Simulation summary

| formula | system | theory | remark | Arrhenius activation energy of the reaction from the adsorbed state (250 °C) [eV] | log10 of the prefactor of the reaction from the adsorbed state in s⁻¹ (250 °C) | log10 of the rate constant of the reaction from the adsorbed state in s⁻¹ (250 °C) | log10 of the reverse rate constant in s⁻¹ (250 °C) | log10 of the reaction probability per collision (250 °C) |
|---|---|---|---|---|---|---|---|---|
| clean Ru(0001) surface | reaction Hf(NMe2)4 → C8H23HfN4* + H* (by C-H scission; Hf(NMe2)4 = tetrakis(dimethylamido)hafnium) at a full inhibitor layer of ethanol (bound by EtOH → C2H5O* + ½ H2; 5.7 per nm²), less one molecule per cell,, surface cell area 1.57 nm², p = 10 Pa | transition-state theory on r2SCAN+rVV10 | not checked against measurements; an unconfirmed saddle; the inhibitors move aside, over an unknown barrier; with estimated vibrations | 0.33 | 8.6 | 5.5 | 6.3 | -9.2 |